Calculated properties

| Compound | Symmetry | Theory | Result |
|---|---|---|---|
| orthorhombic RhIrNi2Al4 | Pmm2, #25 | DFT-PBEsol | θ_D from the mean sound velocity 383.3 K |
| tetragonal ZrMg2Ga | I4/mmm, #139 | PET-OMAD-S (machine-learned potential) | frequency of the lowest Γ-point optical mode (negative values denote imaginary frequencies) 66.00 cm⁻¹ |